Relaxed structures from a DFT study of an N dangling bond (backed by two Si) near the interface of Si2N2O on Si(001)

They can include metastable forms and reference structures, such as a clean host or a free molecule. Learned potentials proposed many of the starting structures, and made any amorphous part.

A reaction's end (H8N50O25Si161, charge +1, net moment 1 μB), relaxed in HSE06:
244
Lattice="11.5491 0 0 0 11.5491 0 -0.0578 0.2343 28.0609" pbc="T T T"
O 7.346 7.49 0.103
N 11.325 0.226 0.167
N 3.502 3.325 0.374
Si 9.503 3.909 0.723
Si 6.548 11.497 0.671
Si 1.377 0.332 0.89
Si 5.096 3.689 0.942
Si 5.883 7.633 0.858
Si 1.362 7.76 0.909
Si 9.705 0.101 0.976
Si 10.475 7.805 1.015
Si 2.078 4.019 1.14
Si 1.892 9.804 2.045
Si 5.817 1.806 2.132
Si 9.625 5.864 2.097
Si 5.959 9.649 2.098
Si 5.587 5.712 2.195
Si 9.533 2.062 2.257
Si 9.758 9.681 2.26
Si 1.675 2.084 2.418
Si 1.923 5.977 2.371
Si 3.897 9.761 3.377
Si 3.807 1.91 3.493
Si 7.644 5.812 3.453
Si 7.633 1.988 3.602
Si 11.476 5.775 3.606
Si 7.783 9.62 3.569
Si 0.094 9.749 3.622
Si 11.365 2.04 3.749
Si 3.828 5.929 3.695
Si 3.83 0.041 4.895
Si 3.834 3.88 4.875
Si 7.672 3.939 4.908
Si 7.684 7.704 4.916
Si 11.534 7.765 4.923
Si 3.865 7.9 4.918
Si 7.701 11.578 4.919
Si 11.516 0.075 5.023
Si 11.481 3.948 5.06
Si 1.929 0.071 6.304
Si 5.759 0.062 6.261
Si 1.933 3.892 6.279
Si 5.744 3.935 6.255
Si 9.544 3.935 6.344
Si 1.925 7.787 6.275
Si 5.769 7.804 6.299
Si 9.604 7.752 6.299
Si 9.58 11.595 6.34
Si 5.761 2.008 7.616
Si 1.94 5.83 7.616
Si 5.736 5.844 7.639
Si 1.925 1.994 7.66
Si 9.583 1.994 7.672
Si 9.588 5.844 7.693
Si 1.901 9.697 7.662
Si 5.765 9.723 7.667
Si 9.579 9.676 7.689
Si -0.017 2.002 8.999
Si 3.852 2.023 9
Si 7.658 2.007 9.018
Si 0.011 5.8 8.983
Si 3.826 5.818 9.016
Si 7.65 5.832 9.029
Si -0.018 9.692 9.022
Si 3.833 9.717 9.021
Si 7.66 9.722 9.056
Si 0.007 7.723 10.32
Si 3.828 7.758 10.332
Si -0.015 0.094 10.363
Si 3.841 0.123 10.368
Si 7.662 0.117 10.409
Si -0.005 3.901 10.397
Si 3.817 3.906 10.418
Si 7.662 3.904 10.415
Si 7.647 7.767 10.358
Si 9.617 7.726 11.635
Si 9.617 0.109 11.727
Si 1.917 0.17 11.719
Si 5.725 7.725 11.709
Si 1.918 7.759 11.691
Si 5.732 0.128 11.777
Si 1.894 3.901 11.813
Si 5.734 3.881 11.793
Si 9.614 3.894 11.762
Si 1.912 9.745 12.942
Si 9.633 9.656 12.941
Si 5.702 9.675 12.992
Si 5.747 5.817 13.113
Si 1.92 5.873 13.111
Si 9.574 5.859 13.056
Si 9.656 1.984 13.175
Si 1.889 1.999 13.256
Si 5.718 2.009 13.255
Si 7.683 9.548 14.208
Si 3.771 9.698 14.339
Si 0.011 9.837 14.272
Si 11.493 5.998 14.389
Si 7.734 1.941 14.527
Si 3.848 5.801 14.507
Si 7.676 5.777 14.466
Si -0.031 2.043 14.689
Si 3.785 1.988 14.708
Si 7.659 11.371 15.595
Si 3.761 7.802 15.717
Si 7.604 7.753 15.728
Si -0.03 8.009 15.656
Si -0.004 4.193 15.844
Si 7.811 3.892 15.9
Si 3.791 11.442 15.905
Si 11.435 11.499 15.934
Si 3.802 4.005 16.082
Si 9.565 8.223 16.923
Si 5.841 10.698 16.895
Si 5.636 8.185 17.047
Si 1.838 7.867 17.087
Si 5.889 3.668 17.235
Si 9.368 11.111 17.175
Si 9.73 4.414 17.314
Si 1.791 4.645 17.332
Si 1.821 11.102 17.267
O 9.286 0.995 18.006
N 1.672 6.306 18.027
N 1.897 9.444 17.979
N 9.107 9.585 18.051
N 6.083 2.2 18.264
H 10.057 3.334 18.264
O 5.382 7.246 18.415
O 1.492 3.494 18.479
Si 9.8 6.571 18.478
H 7.549 6.788 18.509
N 1.933 0.654 18.607
N 6.313 4.699 18.622
Si 6.152 0.501 18.734
N 8.278 7.138 19.114
Si 1.726 2.204 19.423
Si 5.489 5.963 19.448
Si 8.848 1.454 19.489
Si 6.648 3.267 19.509
Si 8.285 8.828 19.491
N 4.857 11.213 19.602
Si 3.315 0.339 19.714
Si 1.114 6.556 19.689
N 11.017 7.049 19.65
Si 1.657 9.452 19.69
N 7.493 0.48 19.874
O 6.807 9.39 19.909
N 3.369 2.046 19.961
N 8.247 3.014 19.962
N 4.083 5.12 19.974
O 0.082 9.652 20.031
N 2.106 7.906 20.337
O 10.124 1.165 20.441
N 2.527 10.621 20.609
Si 4.111 3.409 20.655
Si 10.847 8.406 20.726
O 5.704 3.129 20.836
N 1.335 5.31 20.784
O 6.22 6.46 20.843
Si 5.514 10.013 20.752
N 0.806 2.487 20.933
N 9.228 8.787 20.93
Si 2.994 5.468 21.238
N 4.726 8.599 21.435
Si 7.496 0.335 21.591
Si 10.844 2.062 21.589
Si 8.438 3.263 21.679
O 10.049 3.489 21.782
Si 1.337 3.896 21.789
Si 3.081 8.13 21.804
N 3.054 3.875 21.872
N 6.027 11.139 21.989
H 7.694 4.431 22.127
Si 5.902 7.445 22.105
O -0.036 8.186 22.189
Si 2.422 10.771 22.286
N 8.711 10.97 22.337
N 8.046 1.764 22.48
N 3.07 6.579 22.506
Si 8.678 9.285 22.476
N 7.158 8.483 22.732
O 3.615 11.715 22.735
O 1.081 11.43 22.838
N 2.58 9.248 22.986
Si 5.133 0.322 23.227
N 10.754 1.416 23.209
Si 9.142 0.711 23.401
N 5.166 2.032 23.391
H 6.041 2.536 23.405
N 0.798 4.258 23.437
N 5.379 6.398 23.482
H 6.752 8.868 23.584
Si 11.088 8.07 23.75
Si 0.814 1.087 23.887
O 7.941 6.06 23.878
N 9.726 9.124 23.911
N 2.195 2.132 23.962
Si 3.774 5.976 23.99
N 10.525 6.496 23.954
Si 3.867 2.608 24.301
N 3.489 4.318 24.439
Si 11.309 5.096 24.426
Si 6.523 5.983 24.628
Si 2.183 9.35 24.642
Si 1.886 3.686 24.673
Si 9.202 5.942 24.837
N 0.868 8.21 24.848
N 5.407 11.356 24.826
H 1.763 10.687 24.937
N 8.528 11.574 24.904
N 9.869 4.355 25.029
H 5.182 10.422 25.139
O 6.545 4.492 25.263
Si 9.206 10.039 25.276
O 0.563 0.713 25.448
N 3.198 6.792 25.405
O 3.439 9.298 25.743
O 6.434 7.134 25.781
N 0.68 5.518 25.868
Si 1.505 6.979 25.871
N 4.126 2.081 25.971
Si 5.42 0.985 26.068
N 6.868 1.961 26.145
O 8.09 9.198 26.118
N 9.795 1.741 26.331
N 1.636 3.238 26.341
O 8.909 6.687 26.252
O 10.411 10.494 26.281
Si 8.26 0.985 26.365
Si 10.975 0.477 26.537
Si 9.763 3.434 26.454
Si 6.881 3.624 26.613
Si 7.7 7.716 26.607
Si 3.538 7.944 26.65
Si 2.942 2.433 27.147
Si 0.799 4.415 27.255
N 8.377 3.879 27.38
N 1.977 7.664 27.393
O 5.451 11.682 27.468
O 5.797 4.211 27.616
N 10.792 3.983 27.704
O 4.695 8.015 27.741
H 10.01 8.171 27.666
O 2.405 1.018 27.8
N 8.144 0.296 28.009

A reaction's end (H8N50O25Si161, charge +1, net moment 1 μB), relaxed in HSE06:
244
Lattice="11.5491 0 0 0 11.5491 0 -0.0578 0.2343 28.0609" pbc="T T T"
O 7.36 7.475 0.099
N 11.332 0.218 0.164
N 3.516 3.314 0.375
Si 9.508 3.899 0.723
Si 6.555 11.485 0.67
Si 1.383 0.32 0.897
Si 5.113 3.684 0.936
Si 5.903 7.626 0.87
Si 1.365 7.751 0.914
Si 9.708 0.093 0.975
Si 10.477 7.8 1.01
Si 2.091 4.006 1.15
Si 1.89 9.796 2.045
Si 5.822 1.798 2.121
Si 9.62 5.86 2.087
Si 5.966 9.645 2.098
Si 5.587 5.705 2.191
Si 9.528 2.052 2.251
Si 9.754 9.675 2.255
Si 1.671 2.073 2.417
Si 1.92 5.968 2.371
Si 3.895 9.757 3.376
Si 3.806 1.909 3.488
Si 7.64 5.809 3.454
Si 7.628 1.987 3.6
Si 11.467 5.772 3.6
Si 7.782 9.62 3.575
Si 0.086 9.745 3.619
Si 11.356 2.039 3.745
Si 3.825 5.926 3.693
Si 3.816 0.041 4.889
Si 3.822 3.877 4.868
Si 7.658 3.936 4.906
Si 7.671 7.704 4.914
Si 11.518 7.763 4.915
Si 3.855 7.898 4.913
Si 7.687 11.581 4.919
Si 11.498 0.073 5.014
Si 11.46 3.947 5.049
Si 1.909 0.073 6.295
Si 5.74 0.064 6.262
Si 1.911 3.899 6.264
Si 5.724 3.936 6.256
Si 9.527 3.939 6.342
Si 1.907 7.79 6.266
Si 5.754 7.806 6.299
Si 9.589 7.752 6.298
Si 9.566 11.598 6.34
Si 1.888 2.004 7.643
Si 5.73 2.011 7.622
Si 1.913 5.833 7.604
Si 5.71 5.847 7.637
Si 9.558 1.999 7.67
Si 9.565 5.846 7.691
Si 1.874 9.7 7.653
Si 5.739 9.726 7.667
Si 9.556 9.677 7.687
Si 3.798 2.033 8.993
Si 7.633 2.012 9.017
Si 11.504 2.009 9.001
Si -0.012 5.809 8.981
Si 3.791 5.83 9.007
Si 7.625 5.841 9.025
Si 3.8 9.721 9.019
Si 11.507 9.695 9.022
Si 7.635 9.728 9.054
Si -0.022 7.728 10.325
Si 3.781 7.762 10.333
Si 3.774 0.135 10.359
Si 7.631 0.124 10.41
Si 11.501 0.099 10.364
Si 3.767 3.923 10.408
Si 7.633 3.913 10.412
Si 11.516 3.912 10.4
Si 7.613 7.772 10.357
Si 9.582 7.737 11.634
Si 9.587 0.112 11.732
Si 1.862 0.155 11.746
Si 5.672 0.168 11.738
Si 5.682 7.741 11.697
Si 1.878 7.77 11.712
Si 1.855 3.926 11.829
Si 5.687 3.89 11.764
Si 9.585 3.905 11.765
Si 5.592 9.721 12.93
Si 1.815 9.732 13.001
Si 9.585 9.655 12.954
Si 5.682 5.818 13.087
Si 9.546 5.876 13.062
Si 5.679 2.035 13.239
Si 9.639 1.993 13.174
Si 1.865 5.9 13.152
Si 1.874 2.013 13.25
Si 7.567 9.628 14.112
Si 3.715 9.719 14.342
Si 7.621 5.737 14.428
Si 11.427 6.011 14.449
Si 11.457 9.787 14.371
Si 7.699 1.965 14.495
Si 3.816 5.81 14.522
Si 3.766 2.002 14.709
Si 11.514 2.054 14.67
Si 7.229 7.766 15.507
Si 7.625 11.405 15.572
Si 3.712 7.822 15.718
Si 11.414 7.966 15.839
Si 7.792 3.889 15.91
Si 0.018 4.178 15.854
H 8.7 8.127 15.943
Si 3.772 11.457 15.912
Si 11.451 11.542 15.942
Si 3.807 4.011 16.095
Si 5.826 10.738 16.905
Si 1.824 7.864 17.124
Si 5.55 8.24 17.103
Si 9.378 11.312 17.115
Si 5.893 3.677 17.255
Si 9.752 4.34 17.312
Si 1.814 4.639 17.342
Si 9.529 8.381 17.263
Si 1.828 11.11 17.287
O 9.246 1.176 17.957
N 1.91 9.446 18
N 1.71 6.295 18.06
N 9.151 9.862 18.096
N 6.097 2.213 18.285
H 10.114 3.322 18.31
O 5.381 7.267 18.433
O 1.508 3.494 18.491
Si 9.929 6.401 18.545
N 8.596 7.499 18.5
N 1.954 0.659 18.627
N 6.354 4.707 18.627
Si 6.166 0.517 18.751
Si 1.76 2.208 19.438
Si 8.866 1.505 19.488
Si 6.676 3.281 19.521
Si 5.575 5.989 19.452
Si 8.356 8.952 19.453
N 4.88 11.21 19.625
Si 3.334 0.335 19.733
Si 1.191 6.521 19.73
N 11.063 6.94 19.73
Si 1.666 9.435 19.707
N 7.532 0.492 19.866
O 6.85 9.393 19.897
N 3.407 2.051 19.967
N 8.271 3.047 19.989
N 4.186 5.142 20.042
O 0.072 9.571 20.014
O 10.161 1.189 20.406
N 2.137 7.898 20.359
N 2.525 10.614 20.614
Si 4.167 3.4 20.68
N 1.418 5.276 20.808
O 6.394 6.519 20.794
Si 10.859 8.336 20.75
Si 5.551 10.005 20.759
O 5.755 3.111 20.858
N 9.218 8.688 20.92
N 0.849 2.48 20.951
Si 3.067 5.453 21.284
N 4.771 8.573 21.425
Si 7.541 0.321 21.582
Si 10.876 2.061 21.586
Si 8.465 3.255 21.711
O 10.077 3.484 21.791
Si 1.402 3.87 21.822
Si 3.122 8.123 21.824
N 3.121 3.856 21.906
N 6.076 11.126 21.993
Si 5.965 7.434 22.096
H 7.722 4.41 22.188
O -0.013 8.174 22.206
Si 2.457 10.767 22.294
N 8.774 10.947 22.297
N 8.087 1.739 22.479
N 3.094 6.579 22.536
Si 8.709 9.265 22.476
N 7.188 8.484 22.745
O 3.659 11.727 22.681
O 1.119 11.418 22.857
N 2.635 9.251 23.001
Si 5.167 0.322 23.22
N 10.787 1.399 23.197
Si 9.183 0.684 23.394
N 5.196 2.03 23.399
N 0.835 4.247 23.447
H 6.071 2.529 23.455
N 5.42 6.367 23.451
H 6.781 8.865 23.597
Si 11.117 8.056 23.771
Si 0.843 1.082 23.895
O 7.977 6.051 23.871
N 9.753 9.109 23.91
N 2.22 2.131 23.965
Si 3.812 5.97 24.009
N 10.555 6.484 23.963
Si 3.892 2.602 24.312
Si 11.34 5.082 24.431
N 3.518 4.314 24.461
Si 6.557 5.962 24.615
Si 1.912 3.684 24.702
Si 2.213 9.343 24.657
Si 9.23 5.926 24.842
N 5.413 11.345 24.815
N 0.904 8.195 24.852
H 1.776 10.675 24.948
N 8.544 11.552 24.885
N 9.897 4.34 25.026
H 5.193 10.408 25.125
O 6.574 4.471 25.245
Si 9.223 10.023 25.276
O 0.581 0.704 25.45
N 3.239 6.792 25.415
O 6.453 7.113 25.766
O 3.461 9.299 25.759
N 0.724 5.495 25.865
Si 1.542 6.963 25.879
N 4.139 2.066 25.977
Si 5.432 0.968 26.068
N 6.879 1.943 26.129
O 8.102 9.178 26.104
N 9.807 1.725 26.311
O 8.925 6.67 26.253
O 10.429 10.482 26.272
Si 8.272 0.968 26.357
N 1.649 3.214 26.353
Si 10.989 0.467 26.539
Si 9.778 3.417 26.453
Si 6.894 3.606 26.606
Si 7.713 7.698 26.605
Si 3.56 7.945 26.667
Si 2.958 2.414 27.162
Si 0.815 4.396 27.268
N 8.389 3.863 27.37
N 1.999 7.653 27.399
O 5.464 11.658 27.458
O 5.804 4.199 27.598
N 10.801 3.973 27.701
O 4.724 8.018 27.744
H 10.015 8.175 27.66
O 2.42 0.997 27.806
N 8.152 0.282 27.994
